Calculated properties

DFT-r2SCAN gives vacancy-assisted Mn migration in RuAl (space group Pm-3m, No. 221) (on Al's site, paired with a vacancy of Al) a Q_Bader(Mn), lowest-energy state of 0.71 e, a magnetic moment of Mn in the lowest-energy state of 3.20 Bohr magnetons, a ground-state relaxation volume of -1.2 Å³, a d_min(Mn-Ru) in the lowest-energy configuration of 2.57 Å and a d_min(Mn-Al) in the lowest-energy configuration of 2.95 Å.

DFT-r2SCAN gives Mn migration by the interstitial mechanism in Mo2N (space group I41/amd) a Bader atomic charge of manganese in the transition-state configuration of 0.26 e, a local magnetic moment on Mn in the transition state of 1.55 Bohr magnetons, a saddle-point relaxation volume of 15.1 Å³, a minimum Mn-N distance at the transition state of 2.04 Å and a minimum Mn-Mo distance at the transition state of 2.13 Å.